compound, space group, case, theory, "distance from the F atom to its nearest neighbour, Mg (charge +1) [Å]", "distance from the F atom to its nearest neighbour, Mg (charge 0) [Å]"
MgZnSe2, P-4m2, "fluorine interstitial defect, an ordered alloy", r2SCAN+rVV10, 1.88, 1.86